Simulation summary

Pb2SeTe [Pmm2, #25] (under uniaxial strain of +0.8% in the [010] direction) was studied in GFN1-xTB (tight binding), where its wavenumber of the lowest-lying optical phonon at the Brillouin zone centre (negative if imaginary) equals -41.68 1/cm.
Within GFN1-xTB (tight binding), TiSe [P-6m2, #187] (cell parameters taken from TiS) is found to have a wavenumber of the lowest-lying optical phonon at the Brillouin zone centre (negative if imaginary) of 237.5 1/cm.
CdRh2Sn [Fm-3m] was studied in PET-OMAD-S (machine-learned potential), where its wavenumber of the lowest-lying optical phonon at the Brillouin zone centre (negative if imaginary) equals 144.5 1/cm.
When Mg2TiO4 (cubic, Fd-3m) is measured, the refractive index is 1.959 (at 589 nm). Mg2TiO4 [C2/m] was studied in DFT (PBEsol), where its wavenumber of the lowest-lying optical phonon at the Brillouin zone centre (negative if imaginary) equals -178.4 1/cm, its average ε∞ equals 4.197 and its polarization-averaged long-wavelength refractive index equals 2.049.
Within DFT (PBEsol), B3N2P [I-4m2, #119] ((110) plane strained biaxially by +1.5%) is found to have a wavenumber of the lowest-lying optical phonon at the Brillouin zone centre (negative if imaginary) of 346.8 1/cm.
Within DFT (PBEsol), Ga2Au2ScSr [P-3m1, #164] (cell parameters taken from SrYAu2Ga2) is found to have a wavenumber of the lowest-lying optical phonon at the Brillouin zone centre (negative if imaginary) of 56.64 1/cm.
Within SOGGA, In4P3Sb [Amm2, #38] is found to have a wavenumber of the lowest-lying optical phonon at the Brillouin zone centre (negative if imaginary) of 32.28 1/cm.
Within PET-OMat-S (machine-learned potential), NiCuSrP2 [I-4m2, #119] is found to have a wavenumber of the lowest-lying optical phonon at the Brillouin zone centre (negative if imaginary) of 82.85 1/cm.